| Crystal | Space group | Case | Theory | Strain energy [meV/atom] | ⟨σ<sub>∥</sub>⟩ (tension positive) [GPa] |
|---|---|---|---|---|---|
| monoclinic SnGeSi<sub>4</sub>C<sub>4</sub> | Cm | -3.6% equibiaxial strain in (010) | PET-OMAD-S (machine-learned potential) | 40.57 | -14.43 |